DFT results

Q: What does r2SCAN+U give for Nb2WO7F [Cmmm, #65]?
A: The nearest neighbours (W–O) is 1.91 Å, the nearest neighbours (Nb–O) is 1.92 Å and the nearest neighbours (Nb–F) is 2.08 Å.

Q: What does r2SCAN+rVV10 give for YPu2Br6 [C2/m]?
A: The nearest neighbours (Y–Br) is 2.82 Å and the nearest neighbours (Pu–Br) is 2.95 Å.

Task: estimate the r2SCAN result for CaFeRuB2 [I-4m2, #119].
Answer: nearest neighbours (Fe–B) 2.05 Å, nearest neighbours (Ru–B) 2.05 Å and nearest neighbours (Ca–Fe) 3.15 Å

Task: estimate the r2SCAN+rVV10 result for C14H15ClN2O [P-1, #2].
Answer: nearest neighbours (H–O) 0.98 Å, nearest neighbours (H–N) 1.02 Å, nearest neighbours (C–H) 1.08 Å, nearest neighbours (C–N) 1.32 Å, nearest neighbours (C–C) 1.37 Å and nearest neighbours (H–Cl) 2.07 Å

Q: What does r2SCAN+rVV10 give for C10H7F2MnO2 [P-1, #2]?
A: The nearest neighbours (H–C) is 1.08 Å, the nearest neighbours (C–O) is 1.16 Å, the nearest neighbours (C–C) is 1.30 Å, the nearest neighbours (C–F) is 1.34 Å and the nearest neighbours (Mn–C) is 1.76 Å.

Task: estimate the r2SCAN+rVV10 result for K3AuS13 [P2/c, #13].
Answer: nearest neighbours (S–S) 2.04 Å, nearest neighbours (Au–S) 2.37 Å and nearest neighbours (K–S) 3.11 Å

Task: estimate the r2SCAN result for La2(HPO3)3·H2O [C2/c, #15].
Answer: nearest neighbours (H–O) 0.96 Å, nearest neighbours (H–P) 1.39 Å, nearest neighbours (P–O) 1.51 Å and nearest neighbours (La–O) 2.44 Å

Q: What does r2SCAN+rVV10 give for Na2Zr(OH)6 [P-3, #147]?
A: The nearest neighbours (O–H) is 0.97 Å, the nearest neighbours (Zr–O) is 2.11 Å and the nearest neighbours (Na–O) is 2.33 Å.

Q: What does r2SCAN give for PbEuZr2O6 [Imm2, #44]?
A: The nearest neighbours (Zr–O) is 2.09 Å, the nearest neighbours (Eu–O) is 2.46 Å and the nearest neighbours (Pb–O) is 2.58 Å.

Task: estimate the r2SCAN result for AuRh2S4 [Fd-3m, #227].
Answer: nearest neighbours (Rh–S) 2.37 Å and nearest neighbours (Au–S) 2.43 Å

Task: estimate the r2SCAN result for V3Pd7 [C2/m].
Answer: nearest neighbours (V–Pd) 2.69 Å

Task: estimate the r2SCAN+rVV10 result for Ba2AlSb2 [Ibam, #72].
Answer: nearest neighbours (Al–Sb) 2.80 Å and nearest neighbours (Ba–Al) 3.45 Å